Calculated properties

crystal; case; theory; remark; nuclear quadrupole coupling constant C_Q of ⁶⁷Zn [MHz]
a-InGaZnO4 at a low density of 5.24 g/cm³; "Zn atom (bonded to 4 O; 2.11 Å from the defect) at an O vacancy holding one H (charge +1; as H on metal; the missing O was bonded to 1 Ga and 2 Zn; nearest metals Ga at 1.9 Å, Zn at 2.1 Å, Zn at 2.2 Å, Zn at 3.0 Å and Ga at 3.0 Å)"; HSE06 on r2SCAN geometries; "such values missed their lab check; a learned potential made the glass; includes a lasting rearrangement of the glass"; -21.6